First-principles data

We ran HSE06 hybrid DFT on PbF3 in Fm-3m, cubic and found that its formation energy is -2.18 eV per atom.

We ran HSE06 hybrid DFT on YScGe4 in P2/c, monoclinic and found that its formation energy is -0.44 eV per atom.

We ran r2SCAN+rVV10+SOC on LaAg8Zn4 in I4/mmm, tetragonal (remark: doubtful: it includes the strain energy of another functional's geometry) and found that its formation energy is -0.15 eV per atom.

When B2 VRu in Pm-3m is calculated with PET-OMat-S (machine-learned potential), the formation energy is -0.22 eV per atom.

We ran DFT (PBEsol) on Sr2MgRhO6 in I4/m, tetragonal (remark: not the ground state; doubtful) and found that its formation energy is -2.05 eV per atom.

We ran PET-OMAD-S (machine-learned potential) on TaNbIn in I4mm, tetragonal and found that its formation energy is 0.07 eV per atom.

We ran PET-MAD-S 1.6 (machine-learned potential) on Ca2Rh in I4/mcm, tetragonal and found that its formation energy is -0.34 eV per atom.

We ran PBEsol+D3(BJ) on tristrontium silicate in P4/ncc, tetragonal (remark: doubtful: it includes the strain energy of another functional's geometry) and found that its formation energy is -3.16 eV per atom.

When Mn3BeSe4 in P-43m is calculated with DFT (PBEsol) (remark: not the ground state), the formation energy is -0.31 eV per atom.

We ran mBEEF on In5N2PAs2 in Imm2, orthorhombic (remark: doubtful: it includes the strain energy of another functional's geometry) and found that its formation energy is -0.05 eV per atom.

When Bi2Fe4O9 in Pbam, orthorhombic is calculated with r2SCAN+rVV10 (remark: not the ground state; doubtful: it includes the strain energy of another functional's geometry), the formation energy is -1.51 eV per atom.

When indium diiodide in Pnna, orthorhombic is calculated with AM05 (remark: doubtful: it includes the strain energy of another functional's geometry), the formation energy is -0.66 eV per atom.

We ran DFT (PBEsol) on Ga2PBi in I-42d, tetragonal and found that its formation energy is -0.13 eV per atom.

When Ga2AlInAs2Sb2 in C2/m is calculated with vdW-DF-C09 (remark: doubtful: it includes the strain energy of another functional's geometry), the formation energy is -0.02 eV per atom.

When Ag3PtAu4Al8 in P1 is calculated with AM05 (remark: doubtful: it includes the strain energy of another functional's geometry), the formation energy is -0.32 eV per atom.

We ran PET-OMAD-S (machine-learned potential) on ordered Pt5Zn0.5Hg0.5Al2 in Immm, orthorhombic and found that its formation energy is -0.69 eV per atom.

We ran DFT (PBEsol) on ZrTi5 in P-62m, hexagonal and found that its formation energy is 0.02 eV per atom.

We ran HSE06 hybrid DFT on Sc3Ru2Al in P4/mmm, tetragonal (remark: doubtful: it includes the strain energy of another functional's geometry) and found that its formation energy is -0.74 eV per atom.

We ran MACE-MPA-0 (machine-learned potential) on Mg2GePbP4 in I-4, tetragonal and found that its formation energy is -0.19 eV per atom.

We ran DFT (PBEsol) on B4PAsSb2 in R3m and found that its formation energy is 0.18 eV per atom.

We ran SOGGA11 on ordered Sr1.75Ca0.25RuGa in R3m, rhombohedral (remark: doubtful: it includes the strain energy of another functional's geometry) and found that its formation energy is -0.21 eV per atom.

We ran rVV10 on BiSb2Te4 in R-3m, rhombohedral and found that its formation energy is -0.10 eV per atom.

When perovskite gadolinium indate is calculated with HSE06 hybrid DFT (remark: doubtful: it includes the strain energy of another functional's geometry), the formation energy is -2.56 eV per atom.

When Ta3Pd in Cmmm, orthorhombic is calculated with r2SCAN+SOC (remark: doubtful: it includes the strain energy of another functional's geometry), the formation energy is -0.15 eV per atom.